Simulation summary

crystal, space group, functional, V/N [A^3/atom]
Rb2CuMnBr6, P4/mnc, r²SCAN+U+rVV10, 29